## SnHgCu2Te2S2 [Fmm2, #42]
r²SCAN+rVV10 results
√⟨u_a²⟩ of Sn at 298 K: 0.110 Å
root-mean-square displacement of tin atoms along b at 298 K: 0.119 Å
rms displacement of Sn along c at 298 K: 0.105 Å
√⟨u_a²⟩ of Te at 298 K: 0.116 Å
root-mean-square displacement of tellurium atoms along b at 298 K: 0.132 Å
rms displacement of Te along c at 298 K: 0.111 Å